Relaxed structures from a DFT study of Mn on Zn's site in MgZnO2 (Pmc21)

They can include metastable forms and reference structures, such as a clean host or a free molecule. Learned potentials proposed many of the starting structures, and made any amorphous part.

A periodic cell (Mg40MnO80Zn39, atomic moments summing to 4.7 μB), relaxed in r2SCAN with forces of up to 0.14 eV/Å left:
160
Lattice="13.0582 0 0 6.5291 5.614 -10.3053 6.5291 11.228 5.1527" pbc="T T T"
Mg 6.519 4.643 -7.729
Mg 9.804 4.644 -7.729
Mg 13.057 4.657 -7.729
Mg 16.322 4.658 -7.729
Mn 8.166 7.483 -7.716
Zn 11.436 7.488 -7.733
Zn 14.688 7.488 -7.732
Zn 17.945 7.484 -7.729
Mg 9.797 10.293 -7.726
Mg 13.06 10.274 -7.728
Mg 16.32 10.273 -7.728
Mg 19.581 10.293 -7.724
O 6.49 6.506 -7.111
O 9.838 6.505 -7.11
O 13.064 6.532 -7.13
O 16.314 6.532 -7.129
O 11.424 9.371 -7.14
O 14.69 9.368 -7.137
O 17.955 9.369 -7.139
O 21.219 9.417 -7.125
O 13.056 12.145 -7.125
O 16.318 12.145 -7.125
O 19.575 12.161 -7.124
O 22.856 12.161 -7.124
Zn 4.892 3.745 -5.156
Zn 8.161 3.745 -5.152
Zn 11.428 3.747 -5.156
Zn 14.69 3.749 -5.155
Mg 13.058 6.569 -5.158
Mg 16.321 6.569 -5.157
Mg 13.058 12.184 -5.151
Mg 16.321 12.185 -5.151
Mg 19.587 12.184 -5.15
Mg 22.85 12.185 -5.15
Zn 14.685 14.973 -5.154
Zn 17.95 14.971 -5.153
Zn 21.214 14.973 -5.151
Zn 24.477 14.972 -5.153
Mg 6.515 6.554 -5.143
Mg 9.807 6.555 -5.142
Zn 8.157 9.364 -5.14
Zn 11.422 9.358 -5.146
Zn 14.687 9.357 -5.145
Zn 17.949 9.358 -5.145
O 13.057 4.698 -4.551
O 16.322 4.698 -4.551
O 8.161 7.466 -4.582
O 11.429 7.477 -4.562
O 14.689 7.474 -4.567
O 17.951 7.476 -4.561
O 11.426 13.089 -4.563
O 14.69 13.092 -4.562
O 17.954 13.089 -4.562
O 21.218 13.09 -4.56
O 13.053 15.924 -4.551
O 16.318 15.925 -4.551
O 6.527 4.686 -4.54
O 9.793 4.686 -4.54
O 9.793 10.311 -4.545
O 13.055 10.311 -4.549
O 16.319 10.312 -4.549
O 19.581 10.31 -4.544
O 19.581 15.923 -4.55
O 22.848 15.924 -4.55
Zn 4.904 1.87 -2.579
Zn 8.166 1.868 -2.572
Zn 11.43 1.87 -2.579
Zn 14.695 1.871 -2.574
Mg 6.527 4.651 -2.571
Mg 9.795 4.651 -2.57
Mg 13.059 4.659 -2.58
Mg 16.32 4.659 -2.58
Zn 8.157 7.478 -2.585
Zn 11.425 7.487 -2.575
Zn 14.685 7.485 -2.579
Zn 17.946 7.487 -2.575
Mg 9.795 10.269 -2.573
Mg 13.059 10.27 -2.576
Mg 16.321 10.27 -2.576
Mg 19.586 10.268 -2.572
Zn 11.428 13.085 -2.571
Zn 14.696 13.093 -2.57
Zn 17.964 13.084 -2.571
Zn 21.224 13.094 -2.567
O 4.892 3.751 -1.987
O 8.161 3.75 -1.984
O 11.43 3.751 -1.986
O 14.69 3.756 -1.991
O 6.524 6.53 -1.983
O 9.791 6.53 -1.982
O 13.055 6.531 -1.975
O 16.317 6.532 -1.975
O 8.162 9.358 -1.995
O 11.427 9.366 -1.986
O 14.69 9.365 -1.986
O 17.953 9.366 -1.985
O 9.795 12.139 -1.969
O 13.064 12.142 -1.971
O 16.326 12.142 -1.971
O 19.595 12.138 -1.97
O 11.419 14.966 -1.992
O 14.691 14.979 -1.99
O 17.961 14.965 -1.992
O 21.219 14.98 -1.992
Mg 3.271 0.95 -0.02
Mg 6.532 0.954 -0.001
Mg 9.793 0.955 0
Mg 13.055 0.95 -0.019
Zn 4.898 3.748 0.001
Zn 8.166 3.748 0.004
Zn 11.432 3.747 0.002
Zn 14.692 3.751 -0.002
Mg 6.53 6.569 -0.007
Mg 9.793 6.57 -0.007
Mg 13.06 6.573 -0.003
Mg 16.322 6.573 -0.003
Zn 8.168 9.355 -0.002
Zn 11.433 9.359 0.004
Zn 14.696 9.359 0.005
Zn 17.959 9.359 0.004
Mg 9.795 12.183 0.003
Mg 13.061 12.182 0.001
Mg 16.325 12.183 0.002
Mg 19.591 12.183 0.002
O 1.634 1.857 0.549
O 4.897 1.862 0.581
O 8.162 1.865 0.585
O 11.429 1.861 0.584
O 3.266 4.7 0.605
O 6.531 4.698 0.603
O 9.799 4.698 0.604
O 13.061 4.701 0.607
O 8.162 7.473 0.585
O 11.425 7.474 0.585
O 14.691 7.475 0.59
O 17.957 7.474 0.586
O 9.797 10.307 0.597
O 13.063 10.31 0.605
O 16.327 10.31 0.605
O 19.594 10.306 0.597
O 11.429 13.09 0.585
O 14.693 13.09 0.589
O 17.958 13.091 0.585
O 21.222 13.093 0.588
Zn 4.901 7.49 2.577
Zn 8.157 7.481 2.574
Zn 11.414 7.49 2.575
Zn 14.685 7.487 2.582
Mg 6.531 10.27 2.568
Mg 9.791 10.27 2.568
Mg 13.057 10.274 2.577
Mg 16.323 10.274 2.577
O 8.161 9.364 3.161
O 11.422 9.371 3.163
O 14.69 9.37 3.165
O 17.957 9.371 3.163
O 9.801 12.142 3.165
O 13.061 12.146 3.179
O 16.328 12.147 3.18
O 19.588 12.141 3.166

A periodic cell (Mg40MnO80Zn39, charge +2, atomic moments summing to 2.9 μB), relaxed in r2SCAN:
160
Lattice="13.0582 0 0 6.5291 5.614 -10.3053 6.5291 11.228 5.1527" pbc="T T T"
O 8.164 7.498 -9.433
Mg 6.548 4.579 -7.731
Mg 9.777 4.576 -7.731
Mg 13.058 4.64 -7.729
Mg 16.322 4.644 -7.728
Zn 11.511 7.526 -7.737
Zn 14.687 7.477 -7.712
Zn 17.872 7.527 -7.735
Mg 9.831 10.327 -7.732
Mg 13.066 10.283 -7.72
Mg 16.311 10.284 -7.72
Mg 19.546 10.326 -7.733
Mn 8.165 7.509 -7.636
O 9.612 6.544 -7.16
O 6.716 6.55 -7.16
O 21.216 9.301 -7.221
O 13.037 6.515 -7.106
O 16.342 6.519 -7.106
O 11.412 9.363 -7.136
O 14.688 9.354 -7.134
O 17.965 9.364 -7.136
O 13.056 12.148 -7.121
O 16.317 12.149 -7.122
O 19.585 12.162 -7.115
O 22.849 12.163 -7.115
Zn 14.689 3.744 -5.157
Zn 14.689 14.956 -5.168
Zn 17.951 14.977 -5.153
Zn 24.481 14.978 -5.153
Zn 4.882 3.726 -5.128
Zn 8.161 3.71 -5.124
Zn 11.438 3.724 -5.125
Mg 6.525 6.548 -5.08
Mg 9.796 6.547 -5.081
Mg 13.065 6.555 -5.127
Mg 16.312 6.557 -5.126
Zn 8.158 9.397 -5.058
Zn 11.441 9.365 -5.135
Zn 14.687 9.363 -5.139
Zn 17.936 9.365 -5.136
Mg 13.062 12.19 -5.148
Mg 16.317 12.19 -5.148
Mg 19.579 12.218 -5.142
Mg 22.859 12.218 -5.142
Zn 21.217 14.984 -5.145
O 6.528 4.685 -4.553
O 9.793 4.685 -4.551
O 8.161 7.491 -4.631
O 11.42 7.471 -4.592
O 14.688 7.479 -4.564
O 17.958 7.471 -4.591
O 9.793 10.322 -4.574
O 19.584 10.323 -4.573
O 11.439 13.104 -4.552
O 14.69 13.093 -4.552
O 17.941 13.104 -4.551
O 21.219 13.101 -4.56
O 13.062 4.686 -4.534
O 16.317 4.687 -4.534
O 13.055 10.315 -4.541
O 16.322 10.314 -4.542
O 13.071 15.932 -4.527
O 16.306 15.932 -4.526
O 19.576 15.93 -4.541
O 22.858 15.931 -4.541
Zn 4.893 1.858 -2.561
Zn 8.163 1.854 -2.557
Zn 11.435 1.857 -2.562
Zn 14.693 1.858 -2.604
Mg 6.526 4.635 -2.571
Mg 9.794 4.636 -2.57
Mg 13.061 4.646 -2.57
Mg 16.318 4.647 -2.569
Zn 8.156 7.488 -2.571
Zn 11.43 7.484 -2.578
Zn 14.685 7.489 -2.571
Zn 17.941 7.485 -2.577
Mg 9.804 10.286 -2.579
Mg 13.061 10.273 -2.563
Mg 16.32 10.273 -2.564
Mg 19.577 10.286 -2.578
Zn 11.436 13.101 -2.564
Zn 14.693 13.063 -2.565
Zn 17.956 13.098 -2.563
Zn 21.226 13.101 -2.572
O 4.889 3.743 -1.975
O 8.16 3.744 -1.981
O 11.433 3.743 -1.977
O 6.527 6.524 -2.01
O 9.786 6.525 -2.009
O 13.054 6.521 -1.978
O 16.318 6.521 -1.977
O 8.162 9.371 -2.027
O 11.423 9.36 -1.999
O 14.69 9.363 -1.982
O 17.958 9.361 -2
O 13.054 12.143 -1.957
O 16.332 12.143 -1.958
O 9.8 12.152 -1.978
O 19.59 12.152 -1.978
O 14.69 14.95 -1.959
O 11.43 14.997 -1.967
O 17.951 14.993 -1.965
O 21.22 14.984 -1.983
O 14.689 3.725 -1.943
Mg 3.29 0.936 0.026
Mg 13.035 0.936 0.027
Mg 6.536 0.953 0.006
Mg 9.789 0.955 0.007
Zn 8.165 3.749 0.007
Zn 4.909 3.751 0
Zn 11.415 3.752 -0.003
Zn 14.69 3.848 -0.004
Mg 6.533 6.569 -0.02
Mg 9.789 6.57 -0.02
Mg 13.051 6.59 -0.006
Mg 16.33 6.591 -0.005
Zn 8.167 9.364 -0.014
Zn 11.426 9.358 0.002
Zn 14.695 9.357 0.011
Zn 17.963 9.358 0.001
Mg 9.797 12.181 -0.009
Mg 13.058 12.171 0.016
Mg 16.328 12.171 0.016
Mg 19.59 12.18 -0.009
O 4.887 1.861 0.62
O 8.162 1.865 0.612
O 11.439 1.862 0.621
O 3.268 4.701 0.615
O 6.527 4.698 0.611
O 9.799 4.699 0.611
O 13.055 4.701 0.614
O 8.161 7.478 0.568
O 11.415 7.471 0.586
O 14.69 7.465 0.592
O 17.967 7.471 0.586
O 9.792 10.313 0.599
O 13.056 10.297 0.61
O 16.331 10.298 0.609
O 19.596 10.312 0.599
O 11.423 13.078 0.607
O 14.693 13.069 0.609
O 17.965 13.076 0.607
O 21.222 13.087 0.583
Zn 4.909 7.5 2.578
Zn 8.155 7.486 2.563
Zn 11.409 7.498 2.576
Zn 14.687 7.506 2.58
Mg 6.535 10.282 2.573
Mg 9.788 10.281 2.573
Mg 13.056 10.272 2.582
Mg 16.325 10.273 2.582
O 8.161 9.368 3.161
O 11.415 9.377 3.169
O 14.691 9.377 3.174
O 17.965 9.378 3.17
O 13.05 12.145 3.194
O 16.335 12.145 3.195
O 9.771 12.154 3.23
O 19.613 12.155 3.23

A periodic cell (Mg16MnO32Zn15, charge +3, atomic moments summing to 1.9 μB), relaxed in r2SCAN with forces of up to 0.13 eV/Å left:
64
Lattice="-6.5291 5.614 5.1527 -6.5291 5.614 -5.1527 -6.5291 -5.614 5.1527" pbc="T T T"
Mg -6.529 4.527 -2.619
Mg -9.8 4.632 -2.548
O -8.166 3.737 -1.974
O -4.916 3.723 -1.942
O -9.805 6.495 -1.936
Mg -6.536 0.918 0
Mg -3.297 0.92 0.001
Zn -8.149 3.731 0.003
Zn -4.915 3.699 0.05
Mg -13.072 6.55 0.039
Mg -9.816 6.555 0.039
Zn -11.445 9.305 -0.02
Mg -13.102 0.919 0.122
Mg -9.786 0.923 0.129
Zn -11.438 3.761 0.086
O -8.155 1.848 0.602
O -4.917 1.82 0.616
O -13.085 4.653 0.598
O -9.797 4.658 0.599
O -6.536 4.702 0.625
O -11.445 7.45 0.618
O -13.071 10.267 0.6
O -11.447 1.826 0.974
Mg -9.83 -1.089 2.536
Zn -14.88 1.932 2.529
Zn -8.006 1.932 2.528
Mg -13.143 4.653 2.542
Mg -9.743 4.652 2.544
Mg -6.56 -0.987 2.603
Zn -4.918 1.839 2.593
Mg -16.354 4.657 2.61
Mg -6.532 4.657 2.611
Zn -14.7 7.464 2.608
Zn -11.447 7.45 2.598
Mn -11.446 1.833 2.877
O -12.964 0.967 3.021
O -9.931 0.965 3.022
O -11.444 3.575 3.011
O -8.192 -1.883 3.177
O -4.914 -1.891 3.216
O -6.557 0.878 3.216
O -14.711 3.729 3.19
O -8.174 3.727 3.189
O -4.914 3.72 3.161
O -13.076 6.483 3.185
O -9.818 6.481 3.185
O -16.35 6.533 3.268
O -11.442 1.85 4.902
Mg -13.133 0.903 5.136
Mg -9.752 0.899 5.134
Zn -8.203 -1.893 5.156
Zn -14.725 3.712 5.179
Zn -8.178 3.711 5.177
Zn -11.443 3.777 5.253
O -8.203 -3.772 5.756
O -9.817 -0.917 5.776
O -14.688 1.832 5.765
O -8.198 1.831 5.763
O -13.068 4.645 5.765
O -9.825 4.649 5.768
O -16.353 4.657 5.756
Zn -14.719 1.841 7.764
Zn -11.436 1.854 8.091
O -13.056 0.921 8.414

A periodic cell (Mg16MnO32Zn15, charge +3, net moment 2 μB), relaxed in HSE06:
64
Lattice="-6.5291 5.614 5.1527 -6.5291 5.614 -5.1527 -6.5291 -5.614 5.1527" pbc="T T T"
Mg -6.507 4.564 -2.606
O -4.898 3.736 -1.967
O -8.15 3.764 -1.998
O -9.778 6.509 -1.958
Zn -11.428 3.924 -0.073
Mg -9.721 0.911 -0.021
Mg -6.511 0.96 -0.017
Mg -3.286 0.96 -0.017
Zn -4.899 3.729 0.022
Zn -8.152 3.754 -0.023
Mg -13.063 6.574 0.019
Mg -9.792 6.574 0.019
Zn -11.428 9.34 -0.023
O -8.16 1.866 0.59
O -4.899 1.857 0.611
O -13.058 4.674 0.614
O -9.798 4.674 0.613
O -6.535 4.707 0.586
O -11.428 7.474 0.585
O -13.05 10.315 0.61
O -11.428 1.825 0.869
Mg -9.819 -1.049 2.546
Zn -14.881 1.969 2.509
Zn -7.975 1.969 2.509
Mg -6.551 -0.958 2.557
Mg -3.246 -0.958 2.557
Mn -11.427 1.848 2.573
Zn -4.899 1.856 2.588
Mg -13.133 4.679 2.559
Mg -9.722 4.68 2.559
Mg -6.507 4.673 2.572
Zn -14.68 7.487 2.578
Zn -11.428 7.471 2.563
O -12.815 1.043 3.102
O -10.039 1.044 3.102
O -11.427 3.476 3.056
O -8.176 -1.851 3.155
O -4.898 -1.866 3.153
O -6.548 0.895 3.194
O -4.898 3.738 3.155
O -14.708 3.755 3.172
O -8.148 3.755 3.171
O -13.052 6.513 3.168
O -9.803 6.514 3.169
O -16.332 6.552 3.188
Mg -6.605 -4.703 5.132
Zn -8.174 -1.86 5.13
Zn -14.71 3.74 5.161
Zn -8.145 3.74 5.161
Mg -13.059 0.962 5.256
Mg -9.796 0.962 5.257
Zn -11.428 3.755 5.336
O -8.166 -3.749 5.742
O -9.791 -0.907 5.738
O -14.686 1.864 5.735
O -11.427 1.871 5.732
O -8.169 1.865 5.735
O -13.058 4.69 5.72
O -9.797 4.689 5.72
O -16.335 4.701 5.763
Mg -9.819 -0.94 7.725
Zn -14.704 1.873 7.73
Zn -11.427 1.865 7.74
O -13.051 0.938 8.34

A periodic cell (Mg16MnO32Zn15, charge +2, net moment 3 μB), relaxed in HSE06:
64
Lattice="-6.5291 5.614 5.1527 -6.5291 5.614 -5.1527 -6.5291 -5.614 5.1527" pbc="T T T"
Mg -6.504 4.587 -2.598
O -4.898 3.72 -1.971
O -8.154 3.762 -1.997
O -9.767 6.523 -1.971
Mg -9.766 0.93 0.002
Mg -6.528 0.962 -0.005
Mg -3.269 0.962 -0.005
Zn -8.154 3.748 -0.015
Zn -4.899 3.726 0.017
Zn -11.428 3.859 -0.024
Mg -9.788 6.576 0.006
Zn -11.428 9.337 -0.017
O -8.177 1.862 0.597
O -4.899 1.851 0.603
O -13.067 4.69 0.599
O -9.788 4.69 0.598
O -6.532 4.695 0.601
O -11.428 7.466 0.583
O -13.051 10.31 0.602
O -11.427 1.887 0.85
Zn -14.773 1.921 2.542
Zn -8.082 1.92 2.543
Mg -9.821 -1.029 2.554
Mg -6.539 -0.959 2.567
Mg -3.258 -0.958 2.566
Mn -11.426 1.889 2.623
Zn -4.899 1.857 2.581
Mg -13.103 4.695 2.556
Mg -9.754 4.695 2.556
Mg -6.521 4.662 2.584
Zn -14.698 7.488 2.574
Zn -11.428 7.464 2.569
O -12.848 0.945 3.119
O -10.004 0.941 3.119
O -11.43 3.666 3.058
O -8.172 -1.853 3.156
O -4.898 -1.872 3.176
O -6.559 0.909 3.181
O -14.686 3.747 3.168
O -8.171 3.747 3.167
O -4.899 3.736 3.159
O -16.345 6.549 3.195
O -13.069 6.535 3.176
O -9.787 6.535 3.176
Zn -8.172 -1.866 5.138
Mg -6.559 -4.683 5.154
Mg -13.053 0.941 5.204
Mg -9.801 0.94 5.204
Mg -6.538 0.962 5.158
Zn -14.696 3.744 5.159
Zn -8.159 3.745 5.158
Zn -11.428 3.776 5.213
O -14.673 1.859 5.727
O -11.427 1.881 5.692
O -8.182 1.859 5.727
O -13.055 4.693 5.735
O -9.801 4.693 5.734
O -8.148 -3.752 5.75
O -9.794 -0.919 5.754
O -16.334 4.695 5.753
Mg -9.806 -0.952 7.737
Zn -14.686 1.873 7.726
Zn -11.427 1.874 7.706
O -13.038 0.934 8.347

A periodic cell (Mg16MnO32Zn15, charge +1, net moment 4 μB), relaxed in HSE06 with forces of up to 0.15 eV/Å left:
64
Lattice="-6.5291 5.614 5.1527 -6.5291 5.614 -5.1527 -6.5291 -5.614 5.1527" pbc="T T T"
Mg -6.541 4.635 -2.591
O -8.167 3.757 -1.987
O -4.898 3.779 -1.985
O -9.795 6.521 -1.965
Mg -9.765 0.932 -0.006
Mg -6.524 0.961 -0.002
Mg -3.275 0.96 -0.003
Zn -8.163 3.744 -0.003
Zn -4.898 3.745 0.005
Zn -11.428 3.771 0.001
Mg -13.053 6.565 0.013
Mg -9.803 6.564 0.013
Zn -11.427 9.349 -0.01
O -8.162 1.862 0.588
O -4.899 1.868 0.597
O -13.051 4.678 0.613
O -9.804 4.678 0.613
O -6.536 4.709 0.584
O -11.428 7.476 0.596
O -13.058 10.307 0.6
O -11.431 1.804 0.749
Mg -9.784 -0.976 2.564
Mg -6.525 -0.962 2.577
Mg -3.271 -0.962 2.577
Mn -11.43 1.832 2.579
Zn -14.757 1.901 2.559
Zn -8.1 1.899 2.562
Zn -4.898 1.869 2.584
Mg -13.069 4.669 2.587
Mg -9.784 4.669 2.587
Mg -6.526 4.667 2.566
Zn -14.69 7.487 2.58
Zn -11.427 7.5 2.58
O -13.035 0.971 3.112
O -9.817 0.97 3.118
O -8.158 -1.857 3.165
O -4.898 -1.891 3.185
O -6.529 0.907 3.188
O -11.426 3.712 3.16
O -14.697 3.76 3.166
O -8.156 3.76 3.166
O -4.898 3.755 3.156
O -16.338 6.544 3.183
O -13.056 6.537 3.178
O -9.798 6.537 3.177
Mg -6.563 -4.683 5.146
Zn -8.163 -1.869 5.149
Mg -13.082 0.958 5.156
Mg -9.772 0.957 5.156
Zn -14.696 3.742 5.156
Zn -8.16 3.741 5.155
Zn -11.427 3.764 5.176
O -8.166 -3.752 5.74
O -9.79 -0.906 5.739
O -14.695 1.859 5.74
O -11.427 1.852 5.679
O -8.159 1.859 5.741
O -16.326 4.694 5.755
O -13.057 4.695 5.751
O -9.798 4.695 5.752
Mg -9.8 -0.946 7.72
Zn -14.694 1.873 7.732
Zn -11.428 1.86 7.689
O -13.046 0.929 8.335

A periodic cell (Mg16MnO32Zn15, net moment 5 μB), relaxed in HSE06:
64
Lattice="-6.5291 5.614 5.1527 -6.5291 5.614 -5.1527 -6.5291 -5.614 5.1527" pbc="T T T"
Mg -6.542 4.647 -2.578
O -8.171 3.747 -1.985
O -4.899 3.758 -1.991
O -9.805 6.532 -1.976
Mg -9.793 0.953 -0.022
Mg -6.532 0.962 0.001
Mg -3.265 0.962 0
Zn -8.168 3.742 0.002
Zn -4.898 3.744 -0.003
Zn -11.427 3.75 -0.011
Mg -9.797 6.575 -0.004
Zn -11.427 9.359 0.005
O -11.427 1.859 0.544
O -8.169 1.859 0.588
O -4.898 1.862 0.587
O -13.058 4.702 0.599
O -9.797 4.702 0.601
O -6.533 4.686 0.606
O -11.427 7.477 0.593
O -13.062 10.313 0.598
Mg -9.784 -0.967 2.576
Mg -6.532 -0.953 2.576
Mg -3.265 -0.954 2.577
Zn -14.703 1.868 2.577
Mn -11.428 1.872 2.593
Zn -8.151 1.868 2.577
Zn -4.899 1.872 2.575
Mg -6.53 4.645 2.575
Mg -13.063 4.676 2.574
Mg -9.792 4.676 2.576
Zn -14.695 7.486 2.576
Zn -11.428 7.486 2.581
O -8.154 -1.867 3.167
O -4.899 -1.859 3.153
O -13.108 0.889 3.198
O -9.748 0.89 3.198
O -6.521 0.917 3.178
O -14.686 3.753 3.163
O -11.428 3.813 3.185
O -8.168 3.753 3.164
O -4.899 3.751 3.17
O -16.323 6.52 3.158
O -13.065 6.543 3.18
O -9.79 6.543 3.179
Mg -6.533 -4.661 5.131
Mg -6.528 0.962 5.15
Zn -8.159 -1.872 5.154
Mg -13.071 0.946 5.165
Mg -9.784 0.946 5.165
Zn -14.69 3.744 5.152
Zn -8.166 3.743 5.152
Zn -11.427 3.757 5.166
O -8.157 -3.755 5.741
O -14.697 1.864 5.744
O -11.428 1.86 5.728
O -8.159 1.864 5.744
O -9.794 -0.927 5.76
O -16.322 4.699 5.752
O -13.066 4.704 5.757
O -9.79 4.704 5.758
Mg -9.795 -0.97 7.729
Zn -14.689 1.872 7.729
Zn -11.428 1.87 7.727
O -13.061 0.906 8.311

A periodic cell (Mg16MnO32Zn15, charge -1), relaxed in HSE06 with forces of up to 0.12 eV/Å left:
64
Lattice="-6.5291 5.614 5.1527 -6.5291 5.614 -5.1527 -6.5291 -5.614 5.1527" pbc="T T T"
Mg -6.523 4.63 -2.59
O -4.897 3.738 -1.994
O -8.157 3.751 -2.001
O -9.779 6.51 -1.975
Mg -13.052 0.948 0.006
Mg -9.8 0.947 0.005
Mg -6.532 0.954 -0.002
Mg -3.262 0.954 -0.003
Zn -11.425 3.74 0
Zn -8.161 3.737 -0.01
Zn -4.896 3.735 0.001
Mg -13.057 6.559 0
Mg -9.795 6.559 -0.001
Zn -11.425 9.345 -0.014
O -8.172 1.852 0.587
O -4.897 1.852 0.587
O -13.057 4.686 0.601
O -9.794 4.687 0.601
O -6.531 4.695 0.598
O -11.425 7.465 0.579
O -13.053 10.308 0.599
O -11.426 1.847 0.743
Mg -9.798 -0.987 2.564
Mg -6.527 -0.972 2.569
Mg -3.266 -0.972 2.569
Zn -4.897 1.846 2.575
Zn -14.7 1.859 2.567
Mn -11.418 1.859 2.64
Zn -8.15 1.859 2.566
Mg -6.528 4.646 2.575
Mg -13.069 4.663 2.564
Mg -9.783 4.662 2.565
Zn -14.696 7.47 2.575
Zn -11.426 7.463 2.572
O -12.963 0.936 3.147
O -11.427 3.663 3.113
O -8.164 -1.866 3.152
O -4.897 -1.882 3.166
O -9.882 0.931 3.151
O -6.544 0.896 3.179
O -14.682 3.734 3.157
O -8.169 3.734 3.156
O -4.897 3.732 3.151
O -16.333 6.518 3.188
O -13.061 6.515 3.181
O -9.791 6.514 3.18
Zn -8.162 -1.878 5.143
Mg -13.058 0.942 5.158
Mg -9.791 0.94 5.161
Zn -14.692 3.74 5.151
Zn -8.159 3.74 5.15
Zn -11.426 3.755 5.158
O -8.151 -3.763 5.741
O -14.686 1.85 5.725
O -11.425 1.859 5.698
O -8.165 1.851 5.726
O -13.055 4.694 5.745
O -9.796 4.694 5.745
O -9.791 -0.921 5.753
O -16.327 4.695 5.753
Mg -9.795 -0.968 7.73
Zn -14.684 1.854 7.727
Zn -11.427 1.854 7.707
O -13.048 0.903 8.342

A periodic cell (Mg16MnO32Zn15, charge -1, net moment 6 μB), relaxed in HSE06:
64
Lattice="-6.5291 5.614 5.1527 -6.5291 5.614 -5.1527 -6.5291 -5.614 5.1527" pbc="T T T"
Mg -6.537 4.637 -2.58
O -8.169 3.735 -1.99
O -4.896 3.745 -1.993
O -9.801 6.52 -1.973
Mg -9.79 0.936 -0.021
Mg -6.53 0.947 -0.002
Mg -3.263 0.947 -0.002
Zn -11.425 3.743 -0.017
Zn -8.166 3.734 -0.001
Zn -4.896 3.738 -0.003
Mg -9.796 6.564 -0.004
Zn -11.425 9.351 0.005
O -11.425 1.85 0.541
O -8.167 1.849 0.582
O -4.896 1.852 0.581
O -13.055 4.693 0.602
O -9.796 4.693 0.601
O -6.533 4.674 0.609
O -11.426 7.467 0.59
O -13.061 10.3 0.599
Mg -9.784 -0.977 2.572
Mg -6.53 -0.962 2.577
Mg -3.263 -0.962 2.576
Zn -14.698 1.851 2.573
Mn -11.425 1.857 2.591
Zn -8.154 1.851 2.573
Zn -4.896 1.855 2.571
Mg -6.527 4.637 2.575
Mg -13.063 4.668 2.575
Mg -9.788 4.668 2.575
Zn -14.695 7.472 2.572
Zn -11.426 7.472 2.579
O -4.896 -1.876 3.145
O -8.153 -1.879 3.163
O -13.103 0.876 3.202
O -9.749 0.875 3.203
O -6.521 0.907 3.179
O -14.686 3.738 3.158
O -8.166 3.738 3.158
O -4.896 3.735 3.167
O -11.425 3.8 3.176
O -16.323 6.51 3.16
O -13.064 6.532 3.18
O -9.787 6.533 3.18
Mg -6.532 -4.678 5.131
Mg -6.526 0.95 5.148
Zn -14.684 3.736 5.148
Zn -8.167 3.736 5.148
Zn -8.155 -1.88 5.152
Mg -13.069 0.93 5.167
Mg -9.781 0.93 5.167
Zn -11.425 3.755 5.16
O -8.155 -3.765 5.735
O -14.695 1.854 5.738
O -11.425 1.854 5.71
O -8.156 1.854 5.738
O -9.789 -0.94 5.761
O -16.319 4.686 5.752
O -13.063 4.695 5.761
O -9.787 4.695 5.761
Mg -9.795 -0.977 7.728
Zn -14.685 1.857 7.724
Zn -11.426 1.853 7.715
O -13.057 0.896 8.313

A periodic cell (Mg16MnO32Zn15, charge -1, net moment 4 μB), relaxed in HSE06 with forces of up to 0.12 eV/Å left:
64
Lattice="-6.5291 5.614 5.1527 -6.5291 5.614 -5.1527 -6.5291 -5.614 5.1527" pbc="T T T"
Mg -6.543 4.641 -2.578
O -8.175 3.746 -1.986
O -4.898 3.758 -1.992
O -9.804 6.526 -1.971
Mg -9.79 0.95 -0.021
Mg -6.532 0.961 0.001
Mg -3.266 0.961 0
Zn -8.168 3.745 0.003
Zn -4.898 3.747 -0.002
Zn -11.428 3.754 -0.011
Mg -9.799 6.573 0
Zn -11.428 9.362 0.003
O -11.427 1.86 0.537
O -8.168 1.86 0.586
O -4.899 1.863 0.586
O -13.058 4.703 0.602
O -9.797 4.703 0.603
O -6.533 4.691 0.606
O -11.427 7.479 0.59
O -13.062 10.315 0.603
Mg -9.782 -0.972 2.575
Mg -6.529 -0.954 2.577
Mg -3.268 -0.955 2.576
Zn -14.707 1.866 2.576
Mn -11.425 1.869 2.594
Zn -8.148 1.865 2.576
Zn -4.898 1.868 2.575
Mg -13.068 4.68 2.575
Mg -9.787 4.681 2.575
Mg -6.531 4.651 2.575
Zn -14.695 7.482 2.575
Zn -11.428 7.485 2.579
O -8.152 -1.869 3.166
O -4.899 -1.866 3.152
O -13.111 0.882 3.199
O -9.743 0.881 3.202
O -6.522 0.913 3.182
O -4.9 3.75 3.166
O -14.689 3.752 3.162
O -11.428 3.82 3.18
O -8.167 3.751 3.161
O -16.326 6.522 3.162
O -13.064 6.543 3.184
O -9.792 6.544 3.183
Mg -6.536 -4.663 5.136
Zn -8.159 -1.869 5.154
Mg -13.073 0.947 5.166
Mg -9.782 0.946 5.169
Mg -6.527 0.96 5.152
Zn -14.69 3.748 5.152
Zn -8.165 3.748 5.152
Zn -11.428 3.762 5.165
O -8.16 -3.754 5.739
O -14.698 1.866 5.74
O -11.427 1.861 5.717
O -8.157 1.866 5.741
O -9.793 -0.924 5.761
O -16.323 4.701 5.755
O -13.064 4.706 5.76
O -9.791 4.706 5.759
Mg -9.796 -0.965 7.729
Zn -14.688 1.867 7.727
Zn -11.429 1.864 7.717
O -13.058 0.908 8.319
